Calculated properties

[r²SCAN, of the electrons alone, at long wavelengths] LaGeTaO6 (P312): birefringence magnitude = 0.121, refractive index = 2.013
[r2SCAN] BaPbLa2Ga2O8 (P2_1): formation enthalpy = -2.7 eV per atom
[PBE0] RbTlEr4Ta2W4O24 (P2): εs = 20
[r2SCAN] RbKBi2O6 (P4/mmm): ρ = 7.05 g/cm^3, decomposition energy (negative if stable) = 79 meV atom⁻¹, cohesive energy = 3.52 eV per atom, DOS at the Fermi level = 0.42 per eV per atom